Calculated properties

When Li₂SiSSe₂ (space group Imm2) (on the lattice of Li2GeSSe2) is calculated with HSE06 hybrid DFT, the calculated min. direct gap is 1.354 eV.